Calculated properties

Crystal & Symmetry & Functional & Calculated bandgap energy [eV] \\
\hline
Ti$_{5}$V(PO$_{4}$)$_{6}$ & #1 & HSE06 hybrid DFT & 1.45 \\